DFT results

Task: estimate the DFT (PBEsol) result for LaSn2 in I41/amd.
Answer: N(E) within ~0.2 eV of EF 0.488 states/eV per atom

Q: What does HSE12s give for CaSe3 in Cmcm?
A: The mh* (harmonic average over directions) is 0.356 m_e.

Q: What does N12 give for As1 O8 Sc2 Ta1 in Cmmm?
A: The mh* (harmonic average over directions) is 2.344 m_e.

Q: What does LAK give for SrTaPt in P4/nmm?
A: The N(E) within ~0.2 eV of EF is 0.816 states/eV per atom.

Task: estimate the HSE06 hybrid DFT result for Ga1 In3 Li4 in P4/mmm (remark: doubtful: it includes the strain energy of another functional's geometry).
Answer: heat of formation -0.30 eV atom⁻¹

Q: What does rVV10 give for hafnium nitride iodide in P4/nmm?
A: The atomic volume is 22.3 Å³/atom.

Q: What does HSE06 hybrid DFT give for Ba1 Fe1 P2 Rh1 in I-4m2?
A: The atomic volume is 18.6 Å³/atom.

Q: What does r2SCAN meta-GGA give for lead(IV) oxide in C2/m (uniaxial strain ∥ [010]: +2%)?
A: The longest Pb bond length in the first coordination shell is 2.214 Å and the avg. transverse strain εT is -0.924 %.